Calculations on AlH(CH3)2Cl(ads) → AlH(CH3)Cl(ads) + CH3(ads) on Al/Cu-terminated θ CuAl2(101) with harmonic transition-state theory on rev-vdW-DF2 (remark: this method missed its lab check on barriers; a bond is so stretched that an adsorbate may be little more than its pieces; the barrier may be far too high, as the path may not begin at the reactant's lowest pose) yield a base-10 logarithm of the forward reaction rate constant in s⁻¹ at 200 °C of 3.5, a base-10 logarithm of the forward reaction rate constant in s⁻¹ at 300 °C of 5.0 and a base-10 logarithm of the forward reaction rate constant in s⁻¹ at 400 °C of 6.1.
With harmonic transition-state theory on optB88-vdW//rev-vdW-DF2, we obtain for the decomposition of HCOOH* to HCOO* + H* over Ru(10-15) in the presence of coadsorbed cyclopentadienyl (Cp) at 1.8 nm⁻² (1.69 nm² cell) (remark: the same calculation in rev-vdW-DF2 missed its lab check on clean surfaces' barriers) a base-10 logarithm of the forward reaction rate constant in s⁻¹ at 200 °C of 12.0, a base-10 logarithm of the forward reaction rate constant in s⁻¹ at 300 °C of 12.4, a base-10 logarithm of the forward reaction rate constant in s⁻¹ at 400 °C of 12.6 and a log10 of the backward rate constant in site⁻¹ s⁻¹ at 300 °C and unit coverages of -1.7.
Calculations on the surface reaction CH3C(O)O(ads) + O(ads) → CH2C(O)O(ads) + OH(ads) on Ir(100) with harmonic transition-state theory on RPBE//rev-vdW-DF2 (remark: the barrier may be too low, as DFT didn't follow the whole path; a lower minimum lies just before the saddle) yield a log10 of the forward rate constant in s⁻¹ at 200 °C, per site at unit coverages of -2.5, a log10 of the forward rate constant in s⁻¹ at 300 °C, per site at unit coverages of 0.0 and a log10 of the forward rate constant in s⁻¹ at 400 °C, per site at unit coverages of 1.7.
Calculations on breakdown of Mo(C6H6)(CO)3* into Mo(C6H6)(CO)2* and CO* on an Mo(110) surface carrying a preadsorbed H layer of 11.4 atoms per nm² (1.75 nm² cell) with harmonic transition-state theory on r²SCAN+rVV10//rev-vdW-DF2 (remark: the same calculation in rev-vdW-DF2 missed its lab check on clean surfaces' barriers; the barrier may be too high, as the path starts above the reactants' lowest state; only an estimate, as no saddle converged; may be too fast, as any rise to the separated fragments isn't counted) yield a base-10 logarithm of the forward reaction rate constant in s⁻¹ at 200 °C of 3.6, a base-10 logarithm of the forward reaction rate constant in s⁻¹ at 300 °C of 5.3, a base-10 logarithm of the forward reaction rate constant in s⁻¹ at 400 °C of 6.5 and a log₁₀ of the reaction probability per gas-surface collision at 300 °C, without blocking by the layer of 0.0.
With harmonic transition-state theory on optB88-vdW//rev-vdW-DF2, we obtain for SiH4(ads) → SiH3(ads) + H(ads) on Rh(111) at a F precoverage of 11.9 nm⁻² (1.01 nm² cell) (remark: the same calculation in rev-vdW-DF2 missed its lab check on clean surfaces' barriers; it may split as it lands) a base-10 logarithm of the forward reaction rate constant in s⁻¹ at 200 °C of 3.6, a base-10 logarithm of the forward reaction rate constant in s⁻¹ at 300 °C of 5.0 and a base-10 logarithm of the forward reaction rate constant in s⁻¹ at 400 °C of 6.1.
Calculations on the reaction AlH(CH3)2* → AlH(CH3)* + CH3* on the Al/Ni termination of NiAl(110) precovered by Cl at 7.5 per nm² (0.94 nm² cell) with harmonic transition-state theory on r²SCAN+rVV10//rev-vdW-DF2 (remark: the same calculation in rev-vdW-DF2 missed its lab check on clean surfaces' barriers; the layer rearranges into a higher form than its reference, and a lower one may exist) yield a base-10 logarithm of the forward reaction rate constant in s⁻¹ at 200 °C of 8.3, a base-10 logarithm of the forward reaction rate constant in s⁻¹ at 300 °C of 9.0 and a base-10 logarithm of the forward reaction rate constant in s⁻¹ at 400 °C of 9.5.
With harmonic transition-state theory on RPBE//rev-vdW-DF2, we obtain for the reaction of adsorbed TiBr4 with adsorbed SiI3 to adsorbed TiBr3 and adsorbed SiBrI3 on Si/Ti-terminated C54-TiSi2(131) (axes a < b < c) (remark: a reactant or product has no intact minimum; further bonds break past the saddle) a log10 of the forward rate constant in s⁻¹ at 200 °C, per site at unit coverages of -0.8, a log10 of the forward rate constant in s⁻¹ at 300 °C, per site at unit coverages of 1.5 and a log10 of the forward rate constant in s⁻¹ at 400 °C, per site at unit coverages of 3.1.
Calculations on RuF2(ads) → RuF(ads) + F(ads) on RuAl(110) with mixed Al/Ru termination with harmonic transition-state theory on rev-vdW-DF2 (remark: this method missed its lab check on barriers) yield a base-10 logarithm of the forward reaction rate constant in s⁻¹ at 200 °C of 7.0, a base-10 logarithm of the forward reaction rate constant in s⁻¹ at 300 °C of 8.2, a base-10 logarithm of the forward reaction rate constant in s⁻¹ at 400 °C of 9.0 and a log10 of the backward rate constant in site⁻¹ s⁻¹ at 300 °C and unit coverages of 5.5.